Q: What does r2SCAN+rVV10 give for the (100) face of ScNiCu [Cmcm] (3.9 Å slab)?
A: The density of electronic states g(E) within roughly 0.2 eV on either side of the Fermi level is 0.653 states/eV per atom.

Task: estimate the SCAN result for a neutral Mn-on-vanadium antisite defect in VCr₂Mn₃ [P4/mmm] (cell size N_atoms = 24) (remark: doubtful).
Answer: electron spin polarization in an energy window around EF 56.20 % and largest atomic spin magnetic moment 2.925 Bohr magnetons

Task: estimate the r2SCAN result for a substitutional Cu impurity at the Au site in Nb₂Ru₂Au [P4/mbm] (1/6 substitution).
Answer: density of electronic states g(E) within roughly 0.4 eV on either side of the Fermi level 0.620 states/eV per atom

Task: estimate the PBEsol result for the (010) face of CaBi₂O₄ [Fdd2] (14.9 Å slab).
Answer: electron affinity χ 2.74 eV

Task: estimate the MS-PBEl result for AgTaSe₂S [Cmc2₁] (remark: doubtful: it includes the strain energy of another functional's geometry).
Answer: formation enthalpy -0.49 eV/atom

Q: What does r2SCAN+SOC give for a neutral Ba vacancy in BaAg₃Te₃ [R3̄] (pure-element reservoirs, 28-atom supercell) (remark: doubtful: it includes the strain energy of another functional's geometry)?
A: The ΔEf is 5.06 eV.

Q: What does HSE06+D3(BJ) give for a neutral S vacancy (site 4 of 4) in Sn4S4Se3Te [Pm] (24-atom cell, from the pure elements) (remark: doubtful: it includes the strain energy of another functional's geometry)?
A: The ΔEf is 2.04 eV.

Q: What does WC give for the (010) surface of ZnWO4 [P21/c] (4.7 Å film)?
A: The ionization energy is 7.00 eV.